N incorporated on the O sublattice (site 3 of 6) in Ta3NbO10 (Amm2) (site fraction 1/20) was studied in PBEsol, where its substitution energy E_sub equals 5.1 eV.
S incorporated on the Se sublattice in 1T-SnSe2 (P-3m1) (site fraction 1/18) was studied in PBE+D3(BJ), where its substitution energy E_sub equals -0.2 eV.